{"formula": "triclinic CoNd2O14S2Te2", "sg": "P-1", "case": "at 300 K", "xc": "r2SCAN+U", "lattice thermal conductivity (a) [W/(m K)]": 2.8, "lattice thermal conductivity (b) [W/(m K)]": 1.7, "lattice thermal conductivity (c) [W/(m K)]": 1.7}
{"formula": "α-cristobalite SiO2", "sg": "P41212", "case": "at 300 K", "xc": "r²SCAN", "lattice thermal conductivity [W/(m K)]": 8.1, "isotopically pure lattice thermal conductivity [W/(m K)]": 8.1, "lattice thermal conductivity in 100 nm grains [W/(m K)]": 7.0, "lattice thermal diffusivity [mm²/s]": 4.7, "heat capacity weighted anharmonic linewidth percent of frequency": 2.7, "lab value": "thermal conductivity = 6 W/(m K) (α-cristobalite, 298 K, approximate value)"}
{"formula": "triclinic CrMoO7V", "sg": "P-1", "case": "at 300 K", "xc": "r2SCAN+U", "lattice thermal conductivity (a) [W/(m K)]": 4.2, "lattice thermal conductivity (b) [W/(m K)]": 2.6, "lattice thermal conductivity (c) [W/(m K)]": 2.9}
{"formula": "skutterudite As3Ir", "case": "at 600 K", "xc": "r²SCAN", "lattice thermal conductivity [W/(m K)]": 12, "lattice thermal conductivity in 100 nm grains [W/(m K)]": 5.7, "lattice thermal diffusivity [mm²/s]": 5.6, "tunnelling percent of conductivity": 1}
{"formula": "rhombohedral CrNb3O24P6", "sg": "R3", "case": "at 300 K", "xc": "r2SCAN+U", "lattice thermal conductivity [W/(m K)]": 1.9, "isotopically pure lattice thermal conductivity [W/(m K)]": 1.9, "lattice thermal conductivity in 100 nm grains [W/(m K)]": 1.7, "lattice thermal diffusivity [mm²/s]": 1.0, "heat capacity weighted anharmonic linewidth percent of frequency": 2.4}
{"formula": "monoclinic LuO9P3", "sg": "Cc", "case": "at 300 K", "xc": "r²SCAN", "lattice thermal conductivity (a) [W/(m K)]": 1.3, "lattice thermal conductivity (b) [W/(m K)]": 1.1, "lattice thermal conductivity (c) [W/(m K)]": 1.4}
{"formula": "rhombohedral Cr2O12S3", "sg": "R-3", "case": "at 600 K", "xc": "r2SCAN+U", "lattice thermal conductivity (a) [W/(m K)]": 1.8, "lattice thermal conductivity (b) [W/(m K)]": 1.8, "lattice thermal conductivity (c) [W/(m K)]": 1.9}
{"formula": "orthorhombic C2Ca6CoN7", "sg": "P2_12_12", "case": "at 600 K", "xc": "r²SCAN", "lattice thermal conductivity [W/(m K)]": 2.1, "isotopically pure lattice thermal conductivity [W/(m K)]": 2.1, "lattice thermal conductivity in 100 nm grains [W/(m K)]": 2.0, "lattice thermal diffusivity [mm²/s]": 0.82}
{"formula": "gillespite-type CaCrO10Si4", "case": "at 300 K", "xc": "r2SCAN+U", "lattice thermal conductivity [W/(m K)]": 2.3, "isotopically pure lattice thermal conductivity [W/(m K)]": 2.3, "lattice thermal conductivity in 100 nm grains [W/(m K)]": 2.1, "lattice thermal diffusivity [mm²/s]": 1.1, "heat capacity weighted anharmonic linewidth percent of frequency": 2.8}
{"formula": "monoclinic FeMgO12P4", "sg": "C2/c", "case": "at 300 K", "xc": "r2SCAN+U", "lattice thermal conductivity [W/(m K)]": 2.6, "isotopically pure lattice thermal conductivity [W/(m K)]": 2.6, "lattice thermal conductivity in 100 nm grains [W/(m K)]": 2.1, "lattice thermal diffusivity [mm²/s]": 1.2, "heat capacity weighted anharmonic linewidth percent of frequency": 1.9}
{"formula": "baryte (BaO4S)", "case": "at 300 K", "xc": "r²SCAN", "lattice thermal conductivity (a) [W/(m K)]": 1.2, "lattice thermal conductivity (b) [W/(m K)]": 1.1, "lattice thermal conductivity (c) [W/(m K)]": 0.98, "lab value": "thermal conductivity = 1.33 W/(m K) (barite, polycrystal, 298 K)"}
{"formula": "RbZn(HSeO3)2Cl", "sg": "P2/c", "case": "at 300 K", "xc": "r²SCAN", "lattice thermal conductivity (b) [W/(m K)]": 0.61}